{"formula": "InSnVBr6", "sg": "P312, no. 149", "case": "substitutional Se on the Br site, substitution level 1/18", "xc": "HLE17", "remark": "doubtful: the moment doesn't fit the electron count, so bands are partly filled on this k-mesh", "net spin magnetic moment per cell [μB]": 5.237, "max. atomic spin moment ms [μB]": 2.514}
{"formula": "CoAg2Al2", "sg": "I4mm, no. 107", "case": "substitutional Cd on the Al site (12-fold site), substitution level 1/10", "xc": "DFT-LDA", "remark": "doubtful", "net spin magnetic moment per cell [μB]": 1.52}
{"formula": "MgCr5S8", "sg": "I-4m2, no. 119", "case": "neutral interstitial Mg, supercell of 28 atoms", "xc": "HISS", "net spin magnetic moment per cell [μB]": 34, "max. atomic spin moment ms [μB]": 3.708}
{"formula": "SrAl2As2", "sg": "P6_3/mmc, no. 194", "case": "neutral As-site vacancy, supercell of 40 atoms", "xc": "HSE", "remark": "doubtful", "net spin magnetic moment per cell [μB]": 0.499, "max. atomic spin moment ms [μB]": 0.022}